DFT results

compound & symmetry & method & calculated bandgap energy [eV] \\
\hline
Al4GaP2As3 & Imm2 & PBEsol & 1.3 \\